{"compound": "W2MoSi6", "space_group": "C222", "system": "(001) surface, 19.8 Å film", "method": "DFT (PBE)", "E_vac − EF [eV]": 4.35}
{"compound": "B20 NiSi (001)", "space_group": "P213, no. 198", "system": "11.2 Å slab", "observed": "NiSi (Pnma): work function 4.82 eV", "method": "r2SCAN meta-GGA", "E_vac − EF [eV]": 4.78}